DFT results

According to transition-state theory on rev-vdW-DF2//r2SCAN+rVV10, pentakis(dimethylamido)tantalum adsorbed on a full inhibitor layer of (dimethylamino)trimethylsilane (bound by SiMe3(NMe2) + H* → SiC3H9* + C2H7N; 2.8 per nm²) on amorphous SiO2 surface bearing 4.1 OH groups per nm² (at a gas pressure of 10 Pa, in a 1.45 nm² simulation cell) (remark: not checked against measurements; one patch of a glass that a learned potential made; the slab has a lower form; with estimated vibrations) has a log10 of the equilibrium fractional coverage by the intact molecule, ignoring reactions (250 °C) of -11.0. At the r2SCAN+rVV10 level, wurtzite AlN with Zn on 8.33% of the cation sites and Hf on 8.33% of the cation sites ((0001) film at -1% biaxial strain, one quasi-random Al40Zn4Hf4N48 cell) shows an effective coordination number of Al of 4.0, a mean bond length of Al of 1.885 Å, an effective coordination number of Zn of 3.9, a mean bond length of Zn of 2.024 Å, an effective coordination number of Hf of 4.0 and a mean bond length of Hf of 2.028 Å. At the PBE0-D3(BJ) level, gaseous Si(OMe)3(O2CH) shows a dipole moment of 1.74 D, a HOMO energy of -8.36 eV, a calculated HOMO-LUMO gap of 8.05 eV, a zero-point energy of 403.8 kJ/mol, a standard entropy at 298 K of 494 J/(mol K) and a harmonic wavenumber of the strongest infrared band of 1156 cm-1. At the dielectric-dependent range-separated hybrid r2SCAN level, Cl_Se in free-standing monolayer 2H-WSe2 under 2% biaxial tensile strain (remark: depends on the cell's size; such values missed their lab check) shows a transition level above valence band (+1/0) of 1.52 eV, a transition level below conduction band (+1/0) of 0.76 eV and a transition level relative to the vacuum level (+1/0) of -4.32 eV. At the r2SCAN level, a Zn atom (bonded to 4 O; to 5 O without the defect; 3.93 Å from the defect) at an O vacancy (charge 0; the missing O was bonded to 1 In and 2 Ga; nearest metals Ga at 1.6 Å, Ga at 1.6 Å, In at 2.7 Å, Ga at 3.2 Å and Zn at 3.3 Å) in a-InGaZnO (In:Ga:Zn = 2:1:2) (remark: not checked against measurements; a learned potential made the glass; with the core hole its sign may differ) shows an initial-state Zn 1s binding-energy shift (relative to its element's mean in the defect-free film) of 0.20 eV and an initial-state Zn 1s binding-energy shift (relative to the same atom without the defect) of 0.24 eV. At the r2SCAN level, the Σ53 (6-41)[11-2] symmetric tilt grain boundary in bcc W shows a shortest W-W distance of 2.43 Å. According to HSE06, the Rh_Al defect in alpha-alumina (#167) has an emission width at 300 K (hole capture at charge -1) of 0.85 eV. At the LAK on r2SCAN geometries level, an O atom (bonded to 2 In and 2 Zn; 3.45 Å from the defect) at interstitial H (charge -1; as H on metal; nearest metals Zn at 1.7 Å, Zn at 1.8 Å, In at 2.1 Å, Zn at 3.1 Å and Zn at 3.7 Å) in In-Zn-O in the amorphous phase (In:Zn at. ratio 1:2) (remark: such values missed their lab check; a learned potential made the glass; usually not the lowest form at this charge) shows a quadrupole coupling C_Q of ¹⁷O of -0.94 MHz.